DFT results

Task: estimate the PET-OMat-S (machine-learned potential) result for a sheet of HfSn2STe3Se2.
Answer: energy of mixing from HfSn2SSe5 and HfSn2STe5 as such sheets 27.65 meV/atom